| compound | space group | theory | result |
|---|---|---|---|
| Y$_2$GaSn$_2$ | No. 12 | r²SCAN | free-carrier plasma energy without interband screening 2.36 eV; smallest principal Drude plasma energy ħω_p 1.83 eV; lowest-energy plasmon 13.89 eV; solar absorptance at zero transmittance 47 %; luminous transmittance T$_{lum}$ for a 10 nm thin film 23 %; width of the hyperbolic region 0.00 eV |
| La$_2$AuGa$_3$ | No. 69 | r²SCAN | free-carrier plasma energy without interband screening 2.92 eV; smallest principal Drude plasma energy ħω_p 2.66 eV; lowest-energy plasmon 13.03 eV; solar absorptance at zero transmittance 48 %; luminous transmittance T$_{lum}$ for a 10 nm thin film 31 %; width of the hyperbolic region 0.00 eV |
| Nb6SbTe | Pm-3 | r²SCAN | free-carrier plasma energy without interband screening 3.52 eV; lowest-energy plasmon 20.57 eV; solar absorptance at zero transmittance 39 %; luminous transmittance T$_{lum}$ for a 10 nm thin film 12 %; average interband contribution to Im(ε) in the 800–2500 nm range 43 |
| Ta3NbOs2 | Cmmm | r²SCAN | free-carrier plasma energy without interband screening 4.26 eV; smallest principal Drude plasma energy ħω_p 3.90 eV; lowest-energy plasmon 15.80 eV; solar absorptance at zero transmittance 40 %; luminous transmittance T$_{lum}$ for a 10 nm thin film 13 %; width of the hyperbolic region 0.00 eV |
| CuZr$_6$N$_4$ | No. 63 | r²SCAN | free-carrier plasma energy without interband screening 2.90 eV; smallest principal Drude plasma energy ħω_p 2.67 eV; lowest-energy plasmon 15.70 eV; −ε′/ε″ (633 nm) 0.24; solar absorptance at zero transmittance 42 %; luminous transmittance T$_{lum}$ for a 10 nm thin film 28 % |
| YNi$_2$In$_5$ | No. 71 | r²SCAN | free-carrier plasma energy without interband screening 4.59 eV; smallest principal Drude plasma energy ħω_p 4.15 eV; lowest-energy plasmon 12.35 eV; −ε′/ε″ (633 nm) 0.08; solar absorptance at zero transmittance 39 %; luminous transmittance T$_{lum}$ for a 10 nm thin film 19 % |
| Ni$_2$AuSn$_2$Sb$_2$ | No. 166 | r²SCAN | free-carrier plasma energy without interband screening 5.69 eV; smallest principal Drude plasma energy ħω_p 4.86 eV; lowest-energy plasmon 15.01 eV; −ε′/ε″ (633 nm) 0.22; solar absorptance at zero transmittance 34 %; luminous transmittance T$_{lum}$ for a 10 nm thin film 16 % |
| MgNi$_6$Al$_5$ | No. 71 | r²SCAN | free-carrier plasma energy without interband screening 6.48 eV; smallest principal Drude plasma energy ħω_p 6.17 eV; lowest-energy plasmon 17.70 eV; −ε′/ε″ (633 nm) 0.01; solar absorptance at zero transmittance 37 %; luminous transmittance T$_{lum}$ for a 10 nm thin film 42 % |
| AuSb | No. 225 | r²SCAN | free-carrier plasma energy without interband screening 9.95 eV; lowest-energy plasmon 9.60 eV; −ε′/ε″ (633 nm) 1.3; solar absorptance at zero transmittance 16 %; luminous transmittance T$_{lum}$ for a 10 nm thin film 17 %; average interband contribution to Im(ε) in the 800–2500 nm range 25 |
| NiAl$_6$ | No. 63 | r²SCAN | free-carrier plasma energy without interband screening 6.21 eV; smallest principal Drude plasma energy ħω_p 5.26 eV; lowest-energy plasmon 16.77 eV; −ε′/ε″ (633 nm) 1.2; solar absorptance at zero transmittance 18 %; luminous transmittance T$_{lum}$ for a 10 nm thin film 13 % |
| Mg$_5$PdAu$_6$ | No. 71 | r²SCAN | free-carrier plasma energy without interband screening 6.92 eV; smallest principal Drude plasma energy ħω_p 6.52 eV; −ε′/ε″ (633 nm) 1.1; solar absorptance at zero transmittance 20 %; luminous transmittance T$_{lum}$ for a 10 nm thin film 26 %; width of the hyperbolic region 0.00 eV |
| YAg$_3$ | No. 59 | r²SCAN | free-carrier plasma energy without interband screening 4.53 eV; smallest principal Drude plasma energy ħω_p 3.81 eV; lowest-energy plasmon 10.17 eV; −ε′/ε″ (633 nm) 0.47; solar absorptance at zero transmittance 36 %; luminous transmittance T$_{lum}$ for a 10 nm thin film 37 % |
| fluorite-type PtAl$_2$ | - | r²SCAN | free-carrier plasma energy without interband screening 8.17 eV; lowest-energy plasmon 17.48 eV; −ε′/ε″ (633 nm) 3.4; solar absorptance at zero transmittance 19 %; luminous transmittance T$_{lum}$ for a 10 nm thin film 53 %; average interband contribution to Im(ε) in the 800–2500 nm range 20 |
| Ca2Au2Sb | Immm | r2SCAN+rVV10 | free-carrier plasma energy without interband screening 4.68 eV; smallest principal Drude plasma energy ħω_p 3.32 eV; lowest-energy plasmon 11.25 eV; solar absorptance at zero transmittance 46 %; luminous transmittance T$_{lum}$ for a 10 nm thin film 22 %; width of the hyperbolic region 0.00 eV |
| Fe7Ni2 | P-3m1 | r²SCAN | free-carrier plasma energy without interband screening 6.54 eV; smallest principal Drude plasma energy ħω_p 6.45 eV; lowest-energy plasmon 7.04 eV; −ε′/ε″ (633 nm) 0.40; solar absorptance at zero transmittance 34 %; luminous transmittance T$_{lum}$ for a 10 nm thin film 24 % |
| Na$_2$ZnF$_5$ | No. 71 | r²SCAN | free-carrier plasma energy without interband screening 1.69 eV; smallest principal Drude plasma energy ħω_p 0.23 eV; lowest-energy plasmon 1.66 eV; width of the transparent region above the plasmon frequency 13.35 eV; solar absorptance at zero transmittance 76 %; luminous transmittance T$_{lum}$ for a 10 nm thin film 93 % |
| Ca$_2$Pt$_3$GeSi$_4$ | No. 115 | r²SCAN | free-carrier plasma energy without interband screening 4.90 eV; smallest principal Drude plasma energy ħω_p 2.43 eV; lowest-energy plasmon 17.26 eV; −ε′/ε″ (633 nm) 0.32; solar absorptance at zero transmittance 38 %; luminous transmittance T$_{lum}$ for a 10 nm thin film 31 % |
| MgIn$_5$Sn$_4$ | No. 123 | r²SCAN | free-carrier plasma energy without interband screening 8.39 eV; smallest principal Drude plasma energy ħω_p 8.21 eV; lowest-energy plasmon 12.08 eV; −ε′/ε″ (633 nm) 2.0; solar absorptance at zero transmittance 12 %; luminous transmittance T$_{lum}$ for a 10 nm thin film 14 % |
| ZrCuGaGe | No. 129 | r²SCAN | free-carrier plasma energy without interband screening 5.31 eV; smallest principal Drude plasma energy ħω_p 4.91 eV; lowest-energy plasmon 16.47 eV; solar absorptance at zero transmittance 41 %; luminous transmittance T$_{lum}$ for a 10 nm thin film 31 %; width of the hyperbolic region 0.00 eV |
| LaAu$_2$Ga | No. 194 | r²SCAN | free-carrier plasma energy without interband screening 4.83 eV; smallest principal Drude plasma energy ħω_p 3.48 eV; lowest-energy plasmon 12.45 eV; −ε′/ε″ (633 nm) 0.24; solar absorptance at zero transmittance 39 %; luminous transmittance T$_{lum}$ for a 10 nm thin film 40 % |
| BaCu$_6$Sn$_2$ | No. 123 | r²SCAN | free-carrier plasma energy without interband screening 4.92 eV; smallest principal Drude plasma energy ħω_p 4.77 eV; lowest-energy plasmon 12.14 eV; −ε′/ε″ (633 nm) 0.62; solar absorptance at zero transmittance 35 %; luminous transmittance T$_{lum}$ for a 10 nm thin film 30 % |
| Sr2MgPt3Sn4 | P-4m2 | r²SCAN | free-carrier plasma energy without interband screening 4.79 eV; smallest principal Drude plasma energy ħω_p 4.13 eV; lowest-energy plasmon 12.43 eV; −ε′/ε″ (633 nm) 0.56; solar absorptance at zero transmittance 40 %; luminous transmittance T$_{lum}$ for a 10 nm thin film 43 % |
| LaRh$_2$Ge$_2$ | No. 129 | r²SCAN | free-carrier plasma energy without interband screening 4.07 eV; smallest principal Drude plasma energy ħω_p 2.27 eV; lowest-energy plasmon 15.10 eV; −ε′/ε″ (633 nm) 0.14; solar absorptance at zero transmittance 43 %; luminous transmittance T$_{lum}$ for a 10 nm thin film 35 % |
| Ba$_4$Pt$_2$Br | No. 166 | r2SCAN+rVV10 | free-carrier plasma energy without interband screening 2.38 eV; smallest principal Drude plasma energy ħω_p 1.11 eV; lowest-energy plasmon 5.24 eV; −ε′/ε″ (633 nm) 0.23; solar absorptance at zero transmittance 62 %; luminous transmittance T$_{lum}$ for a 10 nm thin film 74 % |